SiH3Cl* on Ni/Si-terminated NiSi(111) precovered with 2.6 PF3/nm², cell cross-section 1.16 nm^2 by rev-vdW-DF2 (remark: an adsorbed state may be short-lived) => longest Si-H bond length within the adsorbate 1.50 Å, Si-Cl bond length within the adsorbate 2.07 Å
Al monomer on the bare WC(0001) surface with W termination by r2SCAN+rVV10 (remark: this method missed its lab check on metal adatoms) => adsorption energy from the free atom (negative if bound) -3.461 eV
V_N near the HfO2/GaN(0001) interface, 3.5 Å into the GaN from interface 2 (N-face (000-1) GaN against HfO2), site bonded to 4 Ga by HISS (remark: one site in one model; the same calculation in HSE06 missed its lab check) => effective correlation energy U (charge +2) -0.11 eV, effective correlation energy U (charge +1) 2.69 eV, effective correlation energy U (charge 0) -0.30 eV
zinc blende CdTe, H-Na pair (H_i–Na_Cd), trigonal C_3v center, charge q = 0 by PBEsol at r2SCAN's lattice => bond length H-Te (at the defect, 64-site cell, one k-point) 1.683 Å, mean distance from Na to 3 Te neighbours (for the defect's Na, 64-site cell, one k-point) 2.993 Å
tetragonal Ir1 O2 [P42/mnm], P interstitial defect (P_i), lowest-energy P interstitial, CN = 3 O, off-lattice displacement of host Ir, P referenced to gas-phase P2 by RPBE on rescaled r2SCAN geometries (remark: not checked against measurements) => solution energy (without zero-point energy) 1.33 eV, solution energy (with zero-point energy from r2SCAN) 1.43 eV
amorphous HfO2 on an amorphous Al2O3 substrate, Al atom (bonded to 4 O at 1.81 to 2.06 Å; 1.7 Å from the defect's centre; at the interface) at an O vacancy (charge -2; 0.5 Å into the amorphous HfO2 from the interface) in a stack by r2SCAN ΔSCF on HSE06 geometries (remark: atoms' shifts narrowly missed their lab check; one small model of the interface; includes a wider rearrangement of the stack; the frozen core made Al's shifts 12% off in test molecules) => core-level Al 2p binding-energy shift (relative to the same atom without the defect) -1.33 eV
cubic Mg1 Se4 Zn3 [P-43m], substitutional Be impurity at the Zn site (Be_Zn), ordered structure, atoms exchanged with the bulk elements by HSE (remark: not checked against measurements) => formation energy with Fermi level in mid gap 0.07 eV, most stable charge with Fermi level in mid gap 0.00 e, formation energy with Fermi level at valence band top (charge 0) 0.07 eV
isolated W adatom at a close-packed step edge of Au(100) by r2SCAN+rVV10 (remark: this method missed its lab check on metal adatoms; the adatom is metastable, as it's lower once it enters or rearranges the surface) => adsorption energy at the step's foot, from the free atom (negative if bound) -4.357 eV
beta-Ga2O3 [C2/m], In-Fe pair (In_Ga–Fe_Ga), charge +1, spin 2, on the Ga site with 6 O at a mean 2.00 Å and the Ga site with 6 O at a mean 2.00 Å, about C1 symmetry, nucleus: O with 1 Fe at 1.85 Å and 2 Ga at 1.88 to 2.01 Å, 1.85 Å from the atom with the most spin by r2SCAN on HSE06 geometries (remark: the ground state is unsure) => quadrupole coupling eQVzz/h of ¹⁷O 4.85 MHz, net spin on the atom (in its Voronoi cell) 0.095 electrons
SnO2 glass, one Kr atom, min.-energy site, 1 cell, d(center–nearest atom) = 2.28 Å in pristine glass, min. contact d(Kr···O) = 2.65 Å by PBE0-D3(BJ) on r2SCAN+rVV10 geometries (remark: not checked against measurements; a learned potential made the glass) => solution energy (from the free gas, negative if bound) 1.60 eV
protolytic elimination of HF from ReF6 + CH3OH to form Re(CH3O)F5 in the gas phase by ωB97M-V//ωB97X-D3(BJ) (remark: this method missed its lab check on activation energies; strong spin-orbit coupling is left out) => activation enthalpy at 298 K (from separated reactants, doublet path) 32.7 kJ/mol
GaN(10-10) clean surface, reaction H2S → SH* + H* (dissociative adsorption), periodic surface cell, 0.99 nm² by r2SCAN+rVV10 => zero-point correction to the reaction energy (from the separated reactants to the product) 0.17 eV
O2* → 2 O* on Rh(111) with 2.5 nm⁻² of preadsorbed Me-amd, 1.57 nm² cell, Me-amd: N,N'-dimethylacetamidinate by r2SCAN+rVV10//rev-vdW-DF2 (remark: the same calculation in rev-vdW-DF2 missed its lab check on clean surfaces' barriers; the slab's lower magnetic state isn't used) => activation barrier from the adsorbed reactant 0.13 eV, reverse activation barrier from the separately adsorbed products 2.83 eV
the gas-phase ligand exchange RuF5 + SiH(CH3)3 → RuHF4 + SiF(CH3)3 by transition-state theory with Eckart tunneling on ωB97M-V//ωB97X-D3(BJ) (remark: not checked against measurements; in ωB97M-V at 300 °C it's limited by collisions, so only an upper bound; overstated, as the saddle lies below the reactants) => log10 of the rate constant in cm³ molecule⁻¹ s⁻¹ (100 °C, high-pressure limit) -9.5, log10 of the rate constant in cm³ molecule⁻¹ s⁻¹ (200 °C, high-pressure limit) -9.5, log10 of the rate constant in cm³ molecule⁻¹ s⁻¹ (300 °C, high-pressure limit) -9.4, log10 of the rate constant in cm³ molecule⁻¹ s⁻¹ (400 °C, high-pressure limit) -9.4
a-In–Ga–Zn–O with cation ratio In:Ga:Zn = 2:1:2, O atom (bonded to 2 In, 1 Ga and 1 Zn; 3.79 Å from the defect) at an O vacancy (charge 0; the missing O was bonded to 1 In, 1 Ga and 1 Zn; nearest metals Ga at 1.7 Å, Zn at 1.8 Å, Zn at 2.6 Å, In at 2.9 Å and Ga at 3.7 Å) by r²SCAN (remark: such values missed their lab check; a learned potential made the glass) => quadrupole coupling C_Q of ¹⁷O -2.92 MHz, field-gradient asymmetry η 0.19
reaction SiH2I2* → SiHI2* + H* on Si-terminated Mo3Si(110) precovered with 3.7 N(CH3)2 per nm², cell cross-section 1.35 nm^2 by rev-vdW-DF2 (remark: this method missed its lab check on clean surfaces' barriers; the layer rearranges into a higher form than its reference, and a lower one may exist; the search may have missed a lower arrangement of the layer; any barrier to entering the layer is left out) => energy of the transition state relative to the gas-phase reactant -1.04 eV